Computed values

| Formula | Space group | Case | Theory | Remark | Result |
|---|---|---|---|---|---|
| TaW2SnS8 (tantalum tungsten tin sulfide) | Imm2 | neutral interstitial Li (Li_i), supercell of 24 atoms | HISS | doubtful: the cells may differ in a second way, such as a distortion that only some of them made, so their differences needn't come from the stated change | density of states within about 0.4 eV of the Fermi energy 0.181 states/eV per atom |
| Hf-Mn-Rh compound Hf2MnRh | Fm-3m | (110)-oriented surface, 6.7 Å slab | CHGNet 0.3.0 (machine-learned potential) | - | surface energy per unit area 1.22 J/m² |